The reaction Ru(EtCp)2 → Ru(EtCp)* + EtCp* (Ru(EtCp)2 = bis(ethylcyclopentadienyl)ruthenium) at a full inhibitor layer of 1,3-diisopropylimidazol-2-ylidene (bound by IiPr → IiPr*; 1.3 per nm²), less one molecule per cell, on clean Cu(111) surface (in-plane cell area 1.48 nm²) was studied in optB88-vdW//r2SCAN+rVV10 (remark: not checked against measurements), where its E_TS relative to the separated reactants equals 0.95 eV, its reaction barrier from the adsorbed state equals 2.31 eV and its E(adsorbed products) − E(separated reactants) equals -0.51 eV.

The reaction Ru(acac)2(CO)2 → C12H13O6Ru* + H* (by C-H scission, with the H going to the surface's N; Ru(acac)2(CO)2 = bis(acetylacetonato)dicarbonylruthenium) at a full inhibitor layer of aniline (bound by aniline → C6H6N* + ½ H2; 4.5 per nm²) on clean TiN(100) (in-plane cell area 1.78 nm²) was studied in optB88-vdW//r2SCAN+rVV10 (remark: not checked against measurements; from a constrained structure, not a true saddle), where its E_TS relative to the separated reactants equals 3.49 eV, its reaction barrier from the adsorbed state equals 4.29 eV and its TS energy on the inhibited surface relative to that on the uninhibited surface, each at its best site equals 5.38 eV.

The reaction O-H* + Ru(EtCp)2 → O-Ru(EtCp)* + EtCpH (Ru(EtCp)2 = bis(ethylcyclopentadienyl)ruthenium) at a full inhibitor layer of 3-hexyne (bound by hexyne + H* → C6H11*; 2.7 per nm²) on amorphous MoO3 with 4.1 OH per nm² (a model of molybdenum's native oxide) (1.46 nm² cell) was studied in rev-vdW-DF2//r2SCAN+rVV10 (remark: not checked against measurements; a higher saddle may lie on the way; a lower path may exist; from a constrained structure, not a true saddle; one patch of a glass that a learned potential made), where its E_TS relative to the separated reactants equals 2.00 eV, its reaction barrier from the adsorbed state equals 2.59 eV and its TS energy on the inhibited surface relative to that on the uninhibited surface, each at its best site equals 1.98 eV.

The reaction HfCp(OMe)3 → C8H13HfO3* + H* (by C-H scission; HfCp(OMe)3 = (cyclopentadienyl)trimethoxohafnium) at a full inhibitor layer of aniline (bound by aniline → C6H6N* + ½ H2; 2.7 per nm²) on clean W(110) surface (in-plane cell area 1.48 nm²) was studied in r2SCAN+rVV10 (remark: not checked against measurements), where its E_TS relative to the separated reactants equals 0.22 eV, its reaction barrier from the adsorbed state equals 1.14 eV, its TS energy on the inhibited surface relative to that on the uninhibited surface, each at its best site equals 3.52 eV and its E(adsorbed products) − E(separated reactants) equals -1.15 eV.

Within HSE06-D3(BJ)//r2SCAN+rVV10, the reaction O-[C3H9Si]* + Ni(dmap)2 → O-Ni(dmap)* + [C3H9Si]dmap (Ni(dmap)2 = bis(1-dimethylamino-2-propoxo)nickel) at a full inhibitor layer of (dimethylamino)trimethylsilane (bound by SiMe3(NMe2) + H* → SiC3H9* + C2H7N; 2.8 per nm²), less one molecule per cell, on amorphous SiO2 with 4.1 OH per nm² (1.45 nm² cell) (remark: not checked against measurements; one patch of a glass that a learned potential made; the slab has a lower form) is found to have an E_TS relative to the separated reactants of 1.97 eV, a reaction barrier from the adsorbed state of 2.94 eV and a reaction energy between isolated reactants and isolated products of 1.48 eV.

The reaction O-[C3H9Si]* + ZnEt2 → O-ZnEt* + [C3H9Si]Et (ZnEt2 = diethylzinc) at a full inhibitor layer of (dimethylamino)trimethylsilane (bound by SiMe3(NMe2) + H* → SiC3H9* + C2H7N; 2.7 per nm²), less one molecule per cell, on amorphous Al2O3 with 7.2 OH per nm² (1.11 nm² cell) was studied in optB88-vdW//r2SCAN+rVV10 (remark: not checked against measurements; one patch of a glass that a learned potential made; the slab has a lower form), where its E_TS relative to the separated reactants equals 1.17 eV, its reaction barrier from the adsorbed state equals 2.45 eV, its E(adsorbed products) − E(separated reactants) equals -0.24 eV and its reaction energy between isolated reactants and isolated products equals 0.53 eV.

Within rev-vdW-DF2//r2SCAN+rVV10, the reaction O-H* + Ru(EtCp)2 → O-Ru(EtCp)* + EtCpH (Ru(EtCp)2 = bis(ethylcyclopentadienyl)ruthenium) at a full inhibitor layer of (dimethylamino)trimethylsilane (bound by SiMe3(NMe2) + H* → SiC3H9* + C2H7N; 3.1 per nm²) on hydroxylated m-HfO₂(1̄11) (2.3 terminal OH/nm², 2.3 bridging OH/nm²) (in-plane cell area 1.31 nm²) (remark: not checked against measurements; from a constrained structure, not a true saddle) is found to have an E_TS relative to the separated reactants of 5.77 eV and a TS energy on the inhibited surface relative to that on the uninhibited surface, each at its best site of 4.66 eV.

Within r2SCAN+rVV10, the reaction N-H* + Ru(EtCp)2 → N-Ru(EtCp)* + EtCpH (Ru(EtCp)2 = bis(ethylcyclopentadienyl)ruthenium) at a full inhibitor layer of (3-aminopropyl)triethoxysilane (bound by APTES → SiC9H22NO3* + H*; 1.7 per nm²) on amorphous Si3N4 with 4.3 NH2 and 4.3 NH per nm² (1.16 nm² cell) (remark: not checked against measurements; an unconfirmed saddle; its edge-sharing tetrahedra may be unusually reactive; one patch of a glass that a learned potential made; the reference layer relaxed to a lower form; the slab has a lower form) is found to have an E_TS relative to the separated reactants of 1.95 eV, a reaction barrier from the adsorbed state of 2.87 eV and a TS energy on the inhibited surface relative to that on the uninhibited surface, each at its best site of 0.34 eV.

Within RPBE//r2SCAN+rVV10, the reaction MoOCl4 → MoCl4* + O* on H-covered Ru(0001) (1 ML, fcc sites) (in-plane cell area 1.01 nm²) (remark: r2SCAN+rVV10 missed its lab check on barriers) is found to have an E_TS relative to the separated reactants of 2.56 eV.

The reaction Si(OH)(OtBu)3 → Si(OtBu)3* + OH* (Si(OH)(OtBu)3 = tris(tert-butoxy)(hydroxy)silane) at a full inhibitor layer of (dimethylamino)trimethylsilane (bound by SiMe3(NMe2) → SiC5H14N* + ½ H2; 2.0 per nm²) on bare Mo(110) (1.54 nm² cell) was studied in rev-vdW-DF2//r2SCAN+rVV10 (remark: not checked against measurements; from a constrained structure, not a true saddle; the inhibitors move aside, over an unknown barrier), where its E_TS relative to the separated reactants equals 1.14 eV, its reaction barrier from the adsorbed state equals 1.79 eV and its TS energy on the inhibited surface relative to that on the uninhibited surface, each at its best site equals 2.72 eV.

Within RPBE//r2SCAN+rVV10, the reaction C6H9* + H2 → hexyne + H* at a full inhibitor layer of 3-hexyne (bound by hexyne → C6H9* + ½ H2; 3.4 per nm²) on clean Co(0001) surface (in-plane cell area 1.47 nm²) (remark: r2SCAN+rVV10 missed its lab check on layers' densities and losses; a higher saddle may lie on the way; a lower path may exist) is found to have an E_TS relative to the separated reactants of 0.12 eV and a highest barrier measured from an on-path minimum of 0.25 eV.

Within RPBE//r2SCAN+rVV10, the reaction C2H3O2* + H2O → AcOH + OH* at a full inhibitor layer of acetic acid (bound by AcOH → C2H3O2* + ½ H2; 7.2 per nm²) on clean Pt(111) surface (in-plane cell area 1.67 nm²) (remark: r2SCAN+rVV10 missed its lab check on layers' densities and losses; a higher saddle may lie on the way) is found to have an E_TS relative to the separated reactants of 0.79 eV.

The reaction [C2H5O]* + Hf(NMe2)4 → NMe2* + [C2H5O]Hf(NMe2)3 (Hf(NMe2)4 = tetrakis(dimethylamido)hafnium) at a full inhibitor layer of ethanol (bound by EtOH → C2H5O* + ½ H2; 7.8 per nm²) on bare cubic TaN(100), distorted (1.54 nm² cell) was studied in r2SCAN+rVV10 (remark: not checked against measurements; a structure isn't fully relaxed; a surface atom is drawn up, over an unknown barrier; from a constrained structure, not a true saddle; its electronic state is in doubt; the ideal slab's distortion is peculiar to this cell), where its E_TS relative to the separated reactants equals 3.41 eV and its reaction barrier from the adsorbed state equals 3.99 eV.

The reaction Ru(EtCp)2 → C14H17Ru* + H* (by C-H scission; Ru(EtCp)2 = bis(ethylcyclopentadienyl)ruthenium) at a full inhibitor layer of bis(dimethylamino)dimethylsilane (bound by SiMe2(NMe2)2 + H* → SiC4H12N* + C2H7N; 1.9 per nm²), less one molecule per cell, on disordered RuO₂/Ru(0001) with 3.8 OH nm⁻², a stand-in for ruthenium's native oxide (in-plane cell area 1.57 nm²) was studied in optB88-vdW//r2SCAN+rVV10 (remark: not checked against measurements; an unconfirmed saddle; its electronic state is in doubt; one patch of a glass that a learned potential made), where its E_TS relative to the separated reactants equals 0.23 eV, its reaction barrier from the adsorbed state equals 1.41 eV and its TS energy on the inhibited surface relative to that on the uninhibited surface, each at its best site equals 0.75 eV.